First-principles data

Calculations on Ru(EtCp)2 adsorbed on bare Rh(111) (coverage 1.01 per nm², intact) with vdW-DF2 (remark: partly dissociated, with a bond stretched by over 18%) yield a shortest Ru(adsorbate)-Rh(surface) bond length of 2.62 Å.